tetragonal Al2Os4TaHf (P4/mmm, no. 123); r²SCAN; theoretical band gap: 0.00 eV
hexagonal RhCo2 (P63/mmc, no. 194), (21-30)-oriented surface; r²SCAN; surface energy: 2.45 J/m²
trigonal PdOsLu (P3m1, no. 156); r²SCAN; energy of formation: -0.57 eV per atom
rhombohedral Zr2GaScNaN5 (R3m, no. 160); r²SCAN; volume: 12.4 Å³ per atom
tetragonal Hf2O3 (P42/nmc, no. 137); r²SCAN; shear modulus: 136 GPa; Young's modulus: 348 GPa
WSe5 (R3m); r2SCAN+rVV10; volume: 22.4 Å³ per atom
orthorhombic CoO2H (Pmn21, no. 31), (012)-oriented surface, NSP calculation; r2SCAN+rVV10 (remark: may be polar); surface energy: 2.07 J/m²
monoclinic W2LaN3 (C2/m, no. 12); r²SCAN; energy of formation: -0.84 eV per atom
cubic PbGa4NaSb3 (P-43m, no. 215), anion: Sb; r2SCAN+rVV10; energy of hydrolysis to SbH3: -0.21 eV per H₂O
trigonal AlInZn3N4 (P3m1, no. 156); r²SCAN; net moment: 0.00 μB per atom
monoclinic ZnCu4S3 (C2, no. 5); r2SCANh; net moment: 0.00 μB per atom
trigonal Ga3PdFe (P3m1, no. 156); r²SCAN; net moment: 0.00 μB per atom